r2SCAN+rVV10 gives the reaction GaCl3(g) → GaCl2* + Cl* (dissociative adsorption; GaCl2 goes to the Sb atom and Cl to the Al atom) at two bonded surface atoms (bare Al and bare Sb) on clean AlSb(110) surface (1.61 nm² surface cell) (remark: not checked against measurements; other bonds change too) a reaction energy (from the separated reactants to the product) of -2.18 eV. TASK on r2SCAN geometries gives 3C-SiC (space group F-43m) doped with 3.0×10²¹ cm⁻³ Zn occupying 6.25% of the C sites (neutral dopants arranged periodically, fixed undoped r2SCAN cell, without spin-orbit interaction) (remark: not checked against measurements; the valence band edge is ill-defined) a calculated mean energy of the second-lowest majority-spin impurity band in the gap (above the valence band edge) of 1.35 eV, a calculated bottom of the second-lowest majority-spin impurity band in the gap (above the valence band edge) of 0.95 eV, a calculated top of the second-lowest majority-spin impurity band in the gap (above the valence band edge) of 1.75 eV, a filling of the second-lowest majority-spin impurity band in the gap of 100 %, a share on Zn of the second-lowest majority-spin impurity band in the gap of 29 % and a share on Zn's neighbors of the second-lowest majority-spin impurity band in the gap of 27 %. RPBE predicts that a near-interface Si dangling bond with three O neighbours in SiO2/Si(001) (model 3) (3.6 Å into the amorphous SiO2 from interface 2, total charge 0, reaction: Si• + H2S → Si-SH + H) (remark: one path at one site in one model; no saddle lies above both ends; not checked against measurements) has a forward barrier of 0.27 eV and a reverse barrier of 0.00 eV. rev-vdW-DF2 predicts that an ordered monolayer of the alkyne C12H5F17 (R-C≡CH → RCC* + ½ H2, R = 1H,1H,2H,2H-perfluorodecyl) on bare Ir(111) surface (areal density 2.24 nm⁻², 1-molecule supercell) has a number of gauche bonds in the tails of 0 per cell, a mean number of bonds to the surface of 4 per molecule and a mean bond length from the molecule's C to the surface's Ir of 2.06 Å. r²SCAN gives Ge-site-doped SiGe (F-43m) with 3.7×10²⁰ O atoms per cm³ (1.56% of that sublattice) (ordered alloy, periodic array of neutral dopants, at the undoped r2SCAN lattice, site symmetry mm2, no spin-orbit coupling) (remark: not checked against measurements; other states lie between the host-like edges) a calculated change in the band gap on doping (between the host-like band edges) of 0.026 eV. HSE06 + a hydrogenic model with r2SCAN's band mass gives interstitial Au in zinc-blende ZnSe (F-43m) (remark: a lower state may be missing; spin-orbit coupling matters here, and is left out; less sure for a partly filled d or f shell; the host's gap may be too narrow; this method missed its lab check) a transition level above valence band (+1/0) of 2.40 eV and a transition level below conduction band (+1/0) of 0.02 eV. HSE06 predicts that a Cl atom occupying an O lattice site adjacent to a Cl atom occupying an O lattice site in alpha-Al2O3 (R-3c, rhombohedral) (charge +1, spin 1/2, about C1 symmetry, nucleus: O with 4 Al at 1.80 to 2.01 Å, 1.8 Å from the atom with the most spin) (remark: this charge is never the stable one) has a principal ¹⁷O hyperfine value (smallest in size) of -52.8 MHz, a principal ¹⁷O hyperfine value (middle in size) of -53.1 MHz, a principal ¹⁷O hyperfine value (largest in size) of -68.9 MHz and a core-polarization part of the isotropic ¹⁷O hyperfine coupling of 2.98 MHz. r2SCAN on r2SCAN+rVV10 geometries gives a Si atom (in ClH2Si; bonded to 2 H and Cl, and to N of the surface) of the adsorbed product of the step N-H* + SiH2Cl2 → N-SiH2Cl* + HCl on TiN(111) with NH adsorbed at 100% of the lattice positions that the next N atoms would occupy (θ = 1.08 nm⁻²) (remark: an idealized termination; the product may have lower forms) a Bader charge of Si (ground state) of 2.79 e, a Bader charge of Si (with the core hole, counting its charge) of 2.13 e and an adsorbate's gain of Bader electrons with the core hole (which overstates the charge transfer) of 0.70. RPBE gives an ordered alloy with Al on 1 of 16 Mo sites in Mo (Im-3m) (neutral Mo15Al cell of symmetry Pm-3m, in tension along [100], other stresses relaxed) a true tensile stress (at 1% tensile strain) of 3.10 GPa, a true tensile stress (at 2.5% tensile strain) of 7.41 GPa, a true tensile stress (at 5% tensile strain) of 13.7 GPa, a true tensile stress (at 7.5% tensile strain) of 18.6 GPa, a true tensile stress (at 10% tensile strain) of 22.1 GPa and a true tensile stress (at 12.5% tensile strain) of 23.5 GPa. RPBE+D4 predicts that Al diffusion along the coherent interface of Cu(111) with two sheets of h-BN (matched at 1:1 surface cells, rotated by 0°, BN strained by 0.7% and 0.7%) (remark: the same calculation in r2SCAN missed its lab check; an idealized interface) has a segregation energy from its most stable site in bulk Cu (negative if bound) of -0.10 eV. r²SCAN gives an In atom (bonded to 5 O; to 6 O without the defect; 2.96 Å from the defect) at interstitial H (charge -1; as a hydroxyl; nearest metals In at 2.3 Å, Zn at 2.4 Å, In at 2.5 Å, In at 2.7 Å and In at 2.9 Å) in amorphous In-Ga-Zn oxide (In:Ga:Zn = 10:1:1) (remark: not checked against measurements; a learned potential made the glass; it may ionize in a larger cell; metals trap two of the electrons, and in HSE06 such forms are almost never as stable as charge +1; includes a lasting rearrangement of the glass; without the cell's charged background, about 0.2 eV higher per unit of positive charge; with the core hole its sign may differ) an initial-state In 1s binding-energy shift (relative to its element's mean in the defect-free film) of 0.02 eV and an initial-state In 1s binding-energy shift (relative to the same atom without the defect) of 0.46 eV. HSE06 ΔSCF on r2SCAN geometries predicts that a C vacancy adjacent to a Mg atom occupying a Si lattice site in 4H-SiC (4H polytype, charge 0, on the C site with 4 Si at 1.88 to 1.90 Å and the Si site with 4 C at 1.88 to 1.89 Å, atom: C with 3 Si at 1.81 to 1.83 Å and 1 Mg at 2.08 Å, 2.1 Å from the defect) (remark: such values missed their lab check) has a core-level C 1s binding-energy shift (relative to the same site in the perfect crystal) of -1.25 eV and a core-level C 1s binding-energy shift (relative to the mean over C's sites in the perfect crystal) of -1.28 eV. LAK on r2SCAN geometries gives an O atom (bonded to 3 Ga at 1.81 to 2.11 Å) in amorphous indium-gallium oxide (1:5 In:Ga) (no defects, quench #6) (remark: such values missed their lab check; a learned potential made the glass) a quadrupole coupling C_Q of ¹⁷O of 4.21 MHz. r²SCAN gives near-interfacial V_O in an amorphous La2O3/SiO2 bilayer, both layers amorphous (1.5 Å from interface 2 in a-La2O3, coordinated by 4 La) (remark: one site in one model; shallow levels aren't counted; a nearby site is lower; a lower state of another sort isn't counted; a lower structure may be missing) a stable charge with the Fermi level at the VBM of amorphous La2O3 of 2 e and a stable charge with the Fermi level at the CBM of amorphous La2O3 of 0.00 e. PBEsol gives the band of the Ga-N stretch of N bonded to two C and Ga (mixed with the antisymmetric Ga-N stretch of N bonded to three Ga and Si; one mode per cell) at the reacting site after the step SiMe3(NMe2) → SiMe3* + NMe2* on clean GaN(10-10) slab (cell area 1.0 nm²) (remark: not checked against measurements; the product may have lower forms; rough, from few k-points) an infrared intensity (per cell, summed over both in-plane directions) of 110 km/mol. PBEsol on HSE06 geometries predicts that a C atom occupying a P lattice site adjacent to a C atom occupying a P lattice site in zinc-blende InP (charge +1, spin 1/2, about Cs symmetry, nucleus: P with 4 In at 2.55 to 2.57 Å, 2.55 Å from the atom with the most spin, mean of 2 alike) (remark: this charge is never the stable one) has a net spin on the atom (in its Voronoi cell) of 0.040 electrons. binary-encounter-Bethe (BEB) theory on G0W0 levels//ωB97X-D3(BJ) gives gaseous CoMe(CO)3 (name: tricarbonyl(methyl)cobalt) (remark: not checked against measurements; a ground state's spin is unsure) a total electron-impact ionization cross section at 50 eV of 14.5 Å², a total electron-impact ionization cross section at 70 eV of 16.1 Å², a total electron-impact ionization cross section at 100 eV of 16.5 Å², a total electron-impact ionization cross section at 200 eV of 14.4 Å², a total electron-impact ionization cross section at 500 eV of 9.25 Å² and a total electron-impact ionization cross section at 1000 eV of 5.85 Å². HSE06 gives a Si vacancy adjacent to a F atom occupying an O lattice site in zircon (ZrSiO4) (charge 0, spin 1/2, about Cs symmetry, nucleus: O with 1 O at 1.31 Å and 2 Zr at 2.17 to 2.84 Å, with the most spin, mean of 2 alike) a principal ¹⁷O hyperfine value (smallest in size) of 40.4 MHz, a principal ¹⁷O hyperfine value (middle in size) of 47.4 MHz, a principal ¹⁷O hyperfine value (largest in size) of -217 MHz and a core-polarization part of the isotropic ¹⁷O hyperfine coupling of 72.9 MHz. r²SCAN predicts that an In atom (bonded to 6 O; 3.80 Å from the defect) at an O vacancy (charge 0; the missing O was bonded to 2 Ga and 1 Zn; nearest metals Ga at 1.0 Å, Ga at 2.0 Å, Zn at 2.4 Å, Zn at 3.1 Å and Zn at 3.6 Å) in amorphous In-Ga-Zn oxide (In:Ga:Zn = 1:3:6) (remark: not checked against measurements; a learned potential made the glass; with the core hole its sign may differ) has an initial-state In 1s binding-energy shift (relative to its element's mean in the defect-free film) of -0.05 eV and an initial-state In 1s binding-energy shift (relative to the same atom without the defect) of 0.23 eV. HSE06 predicts that a B atom occupying a Be lattice site in α-BeO (total spin moment of 0 μB in the -3 charge state and 1 μB in the -4 charge state, with a metastable structure in the -4 charge state) (remark: the same atoms are lower as another defect; an unsure charge correction) has a mass-weighted displacement ΔQ between the charge states (-3/-4) of 2.83 amu^½ Å and a largest displacement of an atom between the charge states (-3/-4) of 0.66 Å. TASK predicts that H interstitial (H_i) near the interface, o-HfO2(100) on a-Al2O3 (depth of 3.6 Å in amorphous Al2O3 from interface 1, 1 O neighbor(s) in charge state +1, 2 Al neighbor(s) in charge state -1) (remark: one site in one model; shallow levels aren't counted; includes a wider rearrangement of the stack) has a stable charge with the Fermi level at the VBM of orthorhombic HfO2 of 1 e and a stable charge with the Fermi level at the CBM of orthorhombic HfO2 of -1 e. r2SCAN+rVV10 gives the etch step (*Ge)(*GeH)GeCl2 + HCl(g) → (*Ge)GeCl3 + *GeH2 (HCl breaking the Ge-Ge chain bond; once the site has reacted with 1 HCl) on Ge(110) surface with each topmost Ge atom bonded to one H atom (1.36 nm² surface cell) a zero-point correction to the adsorption energy before reaction of 0.04 eV. PBE0-D3(BJ)//ωB97X-D3(BJ) gives the gas-phase ion-pair formation e⁻ + SbCl2(OiPr) → SbCl2⁻ + OiPr⁺ (rearranged) + e⁻ (remark: not checked against measurements; a ground state's spin is unsure) a thermochemical threshold energy at 0 K of 6.90 eV. BEEF-vdW on rev-vdW-DF2 geometries gives an ordered monolayer of the carboxylic acid C9H18O2 (R-COOH → RCOO* + H*, R = octyl, H* on a surface anion) on bare tetragonal SrTiO3(001), TiO2-ended (3.3 molecules per nm², 1 per cell) (remark: this kind of calculation missed its lab check; such changes were mostly too negative) a change in work function on coating (the step in the vacuum level, with no band bending) of -0.90 eV. r2SCAN on HSE06 geometries gives a Ti atom occupying a Hf lattice site adjacent to an Al atom occupying a Si lattice site in zircon-type HfSiO4 (charge +1, spin 1, about C1 symmetry, nucleus: O with 1 Al at 1.80 Å and 2 Hf at 2.20 to 2.36 Å, with the most spin) (remark: in a test radical the isotropic part was over 25% off the all-electron value) an isotropic ¹⁷O hyperfine coupling a of -40.7 MHz and an axial ¹⁷O hyperfine coupling b (A∥ = a + 2b) of -51.6 MHz. PBEsol gives a single adatom of Co on Al(111) with one quarter of its top-layer sites taken by Bi (remark: the same calculation in r2SCAN+rVV10 missed its lab check on metal adatoms; the adatom is metastable, as it's lower once it enters or rearranges the surface; the adatom is partly embedded, or the surface buckles under it; the added element's arrangement is assumed) an adsorption energy from the free atom (negative if bound) of -4.991 eV. DD-r2SCAN gives a N atom occupying an O lattice site in anatase TiO2 (I41/amd, tetragonal) (total spin moment of 1 μB in the +6 charge state and 0 μB in the +5 charge state, with a metastable structure in the +6 charge state) (remark: it has rearranged away from the named sites; one charge is never the lowest (negative U); an unsure charge correction; such values missed their lab check) a relaxation energy (charge +6, from the geometry of charge +5) of 0.98 eV, a Huang Rhys factor (charge +6, from the geometry of charge +5) of 20, an effective phonon energy (charge +6, along the +6/+5 configuration coordinate) of 41 meV and an effective phonon energy (charge +5, along the +6/+5 configuration coordinate) of 48 meV. DD-PBE0 on HSE06 geometries gives H at an interstitial site adjacent to an Y atom occupying a Zr lattice site in ZrHfO4 (Pc, monoclinic) (polar orthorhombic phase, Hf and Zr in alternate (001) planes, charge -1, spin 1/2, about C1 symmetry, nucleus: Zr with 7 O at 2.11 to 2.28 Å and 1 H at 2.50 Å, with the most spin) (remark: this charge is never the stable one) a net spin on the atom (in its Voronoi cell) of 0.360 electrons. RPBE//rev-vdW-DF2 predicts that the reaction Ru(C2H5)Cp(CO)2* → Ru(C2H5)(CO)2* + (Cp)* on Ru(10-15) precovered with 8.9 NH per nm² (surface cell area 1.69 nm²) (remark: the barrier may be too high, as the path starts above the reactants' lowest state; only an estimate, as no saddle converged; the reactant is unbound in this method, so this means little) has an activation barrier from the adsorbed reactant of 1.95 eV. r²SCAN predicts that an O atom (bonded to 1 In and 2 Ga; 2.71 Å from the defect) at an O vacancy holding one H (charge -1; as H on metal; the missing O was bonded to 1 In and 2 Ga; nearest metals In at 1.5 Å, Ga at 2.1 Å, Ga at 2.1 Å, In at 3.2 Å and Ga at 3.4 Å) in amorphous indium-gallium oxide (2:1 In:Ga) (remark: not checked against measurements; a learned potential made the glass; the structure isn't a minimum in HSE06; it may ionize in a larger cell; metals trap two of the electrons, and in HSE06 such forms are almost never as stable as charge +1; without the cell's charged background, about 0.2 eV higher per unit of positive charge; with the core hole its sign may differ) has an initial-state O 1s binding-energy shift (relative to its element's mean in the defect-free film) of -0.59 eV and an initial-state O 1s binding-energy shift (relative to the same atom without the defect) of 0.06 eV. RPBE//rev-vdW-DF2 predicts that the step RhF6* + Al* → RhF5* + AlF* on Rh(111) with a preadsorbed Al coverage of 11.9 nm⁻² (surface cell area 1.01 nm²) (remark: the search may have missed a lower arrangement of the layer; the saddle is mainly another motion than the bond's breaking; further bonds break past the saddle) has an energy of the transition state less that on the clean surface, both relative to the gas of -4.34 eV. PBEsol predicts that Pca2₁ HfO2 with Ba on 3.12% and Mo on 3.12% of the cation sites (zero external stress, one Hf30BaMoO64 SQS supercell, one domain, index 1 for the long axis and 3 for the polar axis, pointing along P relative to fluorite) (remark: not checked against measurements) has an elastic constant C44 of 84 GPa, an elastic constant C55 of 80 GPa and an elastic constant C66 of 118 GPa.